Computed values

PBE+U predicts that CsO3V (No. 57) has a ΔH_f of -2.43 eV/atom.